DFT results

PbCdI₄ (lead cadmium iodide) [No. 10] | DFT-LDA (remark: doubtful) | mh* (harmonic average over directions): 1.143 mₑ
BeAlGaO₄ (beryllium aluminum gallium oxide) [No. 11] | DFT (PBE) | mh* (harmonic average over directions): 2.637 mₑ | G_VRH: 57.40 GPa | Hill-averaged Young's modulus: 152.7 GPa | highest Γ-point phonon frequency of the simulation cell: 847.4 cm⁻¹ | ΔH_mix relative to BeGa₂O₄ (P21/m) and BeAl₂O₄ (P21/m): 7.013 meV atom⁻¹ | isotropic Poisson ratio (VRH): 0.330
Sc5InO9 [Cm] | DFT (PBEsol) | mh* (harmonic average over directions): 1.190 mₑ | ΔH_mix relative to In₂O₃ (C2/m) and Sc₂O₃ (C2/m): 18.06 meV atom⁻¹
Tl₃AsSeS₂ [No. 8] | DFT (PBEsol) | mh* (harmonic average over directions): 0.622 mₑ | G_VRH: 9.60 GPa | Hill-averaged Young's modulus: 25.50 GPa | highest Γ-point phonon frequency of the simulation cell: 345.4 cm⁻¹ | isotropic Poisson ratio (VRH): 0.328 | longitudinal acoustic velocity (polycrystalline average): 2.243 km s⁻¹
InGa₅Te₆ (indium gallium telluride) [No. 8] | rev-vdW-DF2 | mh* (harmonic average over directions): 0.236 mₑ
BaPb₂Ti₃O₉ (barium lead titanium oxide) [No. 156] | DFT (PBE) (remark: doubtful) | mh* (harmonic average over directions): 1.651 mₑ
Pt₂TiS₂Se₄, 2D sheet | DFT (PBEsol) | mh* (harmonic average over directions): 0.336 mₑ
Au₃AsS₃ [No. 161] | RPBE | mh* (harmonic average over directions): 0.917 mₑ
Al₃GaB₂As₅P [No. 8] | DFT (PBE) (remark: doubtful: the gap is so narrow that the bands may be inverted) | mh* (harmonic average over directions): 0.227 mₑ
Y2AlGaO6 [R-3] | DFT (PBEsol) | mh* (harmonic average over directions): 1.049 mₑ
Zn₅CdS₃Se₃ [No. 8] | GLLB-SC | mh* (harmonic average over directions): 0.437 mₑ
ordered AlTe₀.₅Se₀.₂₅S₀.₂₅, 2D sheet | GLLB-SC | mh* (harmonic average over directions): 0.240 mₑ
Pb₃S₂Se [No. 164] | PW91 (remark: doubtful: the gap is so narrow that the bands may be inverted) | mh* (harmonic average over directions): 0.104 mₑ
Fe₂SbAsS₂ [No. 4] | r2SCAN meta-GGA | mh* (harmonic average over directions): 1.148 mₑ
InGaSe2 [P3m1], sheet, 1 layer | DFT-LDA | mh* (harmonic average over directions): 0.319 mₑ
ordered Cs₀.₅K₀.₅Cl [No. 63] | DFT (PBEsol) | mh* (harmonic average over directions): 2.217 mₑ